Calculated properties

Formula; Space group; Functional; Magnetic moment per atom [μB per atom]
Si2P2Se; Cc; r2SCAN meta-GGA; 0.00